Computed values

Compound	Symmetry	System	Theory	Result
K<sub>2</sub>TiO<sub>2</sub>Te	Cmcm, No. 63	-	r2SCAN+rVV10	net spin moment 0.00 μ_B/atom
TcTe<sub>2</sub>O<sub>6</sub> (100) surface	Pmmn, No. 59	-	r2SCAN	ionization potential (IP) 3.77 eV
Cr<sub>3</sub>Rh<sub>5</sub>	Amm2, No. 38	j: 0.85, double counting: fixed, bands: r2scan, kelvin: 600	r2SCAN+DMFT at 600 K with J = 0.85 eV and a fixed double counting, paramagnetic	E<sub>g</sub> (DMFT, paramagnetic) 0.0 eV; largest screened local moment along one axis from paramagnetic DMFT 2.77 μB; largest equal-time local moment along one axis in DMFT 3.31 μB
Co<sub>2</sub>GeO<sub>5</sub>	C2, No. 5	without spin polarization	r2SCAN+U	mass per unit volume 5.19 g/cc
FeGa3O6	P-6m2	-	PBE0	net spin moment 0.00 μ_B/atom
NaAg<sub>2</sub>Fe<sub>5</sub>S<sub>9</sub>	P2<sub>1</sub>, No. 4	-	r2SCAN	largest site-resolved magnetic moment 3.39 μB; μ_0M_s 0.00 T
Th<sub>2</sub>TiWN<sub>6</sub>	R3, No. 146	-	r2SCAN	shear elastic modulus 76 GPa; E 201 GPa
La<sub>3</sub>NiAlSe<sub>7</sub>	P6<sub>3</sub>, No. 173	double counting: fixed, bands: pbesol, kelvin: 600	PBEsol+DMFT at 600 K with a fixed double counting, paramagnetic	E<sub>g</sub> (DMFT, paramagnetic) 0.0 eV; largest screened local moment along one axis from paramagnetic DMFT 1.04 μB; largest equal-time local moment along one axis in DMFT 1.27 μB
GaGe<sub>14</sub>As	F-43m, No. 216	-	r2SCAN	net spin moment 0.00 μ_B/atom
SrCdInSb<sub>2</sub>	R-3m, No. 166	-	r2SCAN+rVV10	atomic volume 31.9 Å3/atom
Ba<sub>5</sub>CAs<sub>2</sub>	I-42d, No. 122	-	r2SCAN	atomic volume 39.6 Å3/atom
Ni<sub>3</sub>Pd<sub>4</sub> (107) surface	I4/mmm, No. 139	-	r2SCAN	surface energy per unit area 1.54 J/m2
La<sub>2</sub>FeTe<sub>4</sub>	P-1, No. 2	-	r2SCAN+rVV10	atomic volume 33.1 Å3/atom
YSi<sub>2</sub>N<sub>3</sub>	C2/m, No. 12	-	r2SCAN	net spin moment 0.00 μ_B/atom
Mn<sub>5</sub>Ge<sub>3</sub>C	P6<sub>3</sub>/mcm, No. 193	-	r2SCAN	mass per unit volume 7.46 g/cc; decomposition energy (negative if stable) 93 meV/atom; crystal binding energy relative to isolated atoms 4.01 eV/atom; D(E<sub>F</sub>) 0.36 per eV per atom
LiCdBi	F-43m, No. 216	-	G₀W₀@HSE06 with spin-orbit coupling	E<sub>inv</sub> (G0W0, negative for inverted bands) -1.05 eV; classification margin from one-shot GW 1.05 eV; lasting inversion energy E<sub>inv</sub> at the G_0W_0 level 0.00 eV
Sc<sub>6</sub>Os<sub>7</sub>Al<sub>16</sub>	Fm-3m, No. 225	-	r2SCAN	E<sub>form</sub> -0.66 eV/atom
LaNb<sub>2</sub>Sn<sub>2</sub>	Cmcm, No. 63	without spin polarization	r2SCAN	mass per unit volume 7.38 g/cc; crystal binding energy relative to isolated atoms 5.09 eV/atom; D(E<sub>F</sub>) 0.813 per eV per atom
SrNi<sub>3</sub>B<sub>3</sub>	C2/m, No. 12	-	r2SCAN	E<sub>form</sub> -0.32 eV/atom
Nb<sub>4</sub>B	P4<sub>2</sub>/mnm, No. 136	-	r2SCAN	net spin moment 0.00 μ_B/atom
UNb<sub>3</sub>	R-3m, No. 166	-	r2SCAN	mass per unit volume 11.51 g/cc; decomposition energy (negative if stable) 6 meV/atom; crystal binding energy relative to isolated atoms 6.19 eV/atom; D(E<sub>F</sub>) 1.38 per eV per atom
MnFe<sub>3</sub>Ge<sub>4</sub>	Cm, No. 8	-	r2SCAN	net spin moment 1.16 μ_B/atom
CuHg<sub>2</sub>NiO<sub>4</sub>	P2/c, No. 13	-	r2SCAN	shear elastic modulus 22 GPa; E 61 GPa
TaMoC (001) surface	C2/m, No. 12	-	r2SCAN	WF 4.40 eV
Cs<sub>2</sub>ZnGe<sub>4</sub>S<sub>10</sub>	I-4, No. 82	-	HSE06	computed electronic band gap 3.78 eV
CrAu7Bi	Pmmn	-	r2SCAN	E<sub>form</sub> -0.03 eV/atom
Al<sub>2</sub>GeSb<sub>2</sub>	P6<sub>3</sub>/mmc, No. 194	-	r2SCAN+rVV10	atomic volume 26.1 Å3/atom
AuSi	Cmcm, No. 63	without spin polarization	r2SCAN	E<sub>form</sub> 0.07 eV/atom
In<sub>2</sub>HfO<sub>5</sub>	P2<sub>1</sub>/c, No. 14	-	r2SCAN	atomic volume 12.4 Å3/atom
Sc<sub>4</sub>CS<sub>4</sub>	C2/m, No. 12	-	r2SCAN	atomic volume 18.4 Å3/atom
TiVCoRuAs<sub>2</sub>	P2<sub>1</sub>/m, No. 11	-	r2SCAN	E<sub>form</sub> -0.60 eV/atom
Nb3S4	C2/m	-	r2SCAN+rVV10	net spin moment 0.00 μ_B/atom